Simulation summary

Formula	Symmetry	System	Theory	Remark	Result	experimental value
NiSi2	Fm-3m	neutral Si-on-Ni antisite, 24-atom cell, Si-rich	LDA	-	E_f 1.80 eV	-
In7AlP6As2	C2, no. 5	-	PET-MAD-S 1.6+D3(BJ) (machine-learned potential)	-	isotropic shear modulus μ (Hill approximation) 30.69 GPa; VRH Young's modulus 79.69 GPa; highest Gamma-point phonon wavenumber of the calculated cell 408.1 cm⁻¹; energy of mixing ΔE_mix (reference states: In4P3As and Al4P3As, both in space group I212121) 3.379 meV atom⁻¹	-
(11-20)-oriented Ga4InSb5 surface	R3m, no. 160	6.7 Å thick film	PBE	-	average nearest-neighbour interatomic distance 2.705 Å; vertical distance between the film's topmost and bottommost nuclei 5.300 Å; min. internuclear distance 2.670 Å	-
(110)-oriented beta-gallium mononitride surface	-	6.4 Å thick film	PBEsol+D3(BJ)	-	electron affinity χ 4.16 eV	GaN (wurtzite, P63mc): electron affinity 4.1 eV (298 K)
(010)-oriented Al3GaN4 surface	Cm, no. 8	4.7 Å thick film	PBEsol	-	VBM depth below vacuum 5.48 eV	-
In2Ni3S2	R-3m, no. 166	neutral Ni vacancy defect (VNi), 28-atom host supercell	PBE	-	DOS near EF (about ±0.4 eV) 0.469 states/eV per atom	-
GaAl3Rb4O8	P-4m2, no. 115	-	PBE	doubtful: it includes the strain energy of another functional's geometry	formation energy -2.32 eV atom⁻¹	-
1T-HfSe2	P-3m1	sheet, 4 layers	HSE06	-	electron affinity χ 4.91 eV	-